Simulation summary

Calculations on BeZnSnGeP4 [#39] with HSE06 yield a ΔE_f of -0.22 eV atom⁻¹.
With TM, we obtain for Hf2Sn2S5Se3 [#6] (remark: doubtful: it includes the strain energy of another functional's geometry) a ΔE_f of -0.99 eV atom⁻¹.
With HSE06, we obtain for PbZnSTe [#119] a ΔE_f of -0.33 eV atom⁻¹.
With r2SCAN, we obtain for YZrNO2 [#24] a ΔE_f of -3.08 eV atom⁻¹.
With r2SCAN+D3(BJ), we obtain for Ga2GeO5 [#63] (remark: doubtful: it includes the strain energy of another functional's geometry) a ΔE_f of -1.95 eV atom⁻¹.
With PBEsol, we obtain for MgCdZn2O4 [R3m] a ΔE_f of -1.61 eV atom⁻¹.
Calculations on Ir5Pd [#123] with RPA@r2SCAN yield a ΔE_f of 0.02 eV atom⁻¹.
Calculations on SnCl2 [#164] with rev-vdW-DF2 yield a ΔE_f of -1.12 eV atom⁻¹. Experiment gives SnCl2 (Pnma) a formation enthalpy of -325 kJ/mol, or -1.12 eV/atom (298 K).